Formula & System & Functional & Remark & Result \\
\hline
reaction Ru(CH2CHCH2)2(cod)* + O* → Ru(CH2CHCH2)(CH2CHCH)(cod)* + OH* on Ru(0001) & cod: 1,5-cyclooctadiene & harmonic transition-state theory on optB88-vdW//rev-vdW-DF2 & the same calculation in rev-vdW-DF2 missed its lab check on barriers; a lower path, on which other bonds change too, may exist & log10(kf/s⁻¹) at 200 °C, per site at unit coverages 0.4; log10(kf/s⁻¹) at 300 °C, per site at unit coverages 2.7; log10(kf/s⁻¹) at 400 °C, per site at unit coverages 4.3; log10 kb (s⁻¹ per site, unit coverages) at 300 °C -12.4 \\
HCOOH(a) → COOH(a) + H(a) on the Mo(111) facet & - & harmonic transition-state theory on optB88-vdW//rev-vdW-DF2 & the same calculation in rev-vdW-DF2 missed its lab check on barriers & log10 k_fwd (s⁻¹) at 200 °C 9.0; log10 k_fwd (s⁻¹) at 300 °C 9.7; log10 k_fwd (s⁻¹) at 400 °C 10.2; log10 kb (s⁻¹ per site, unit coverages) at 300 °C 5.9; log10 of the fraction of gas-phase collisions with the surface that lead to reaction at 300 °C 0.0 \\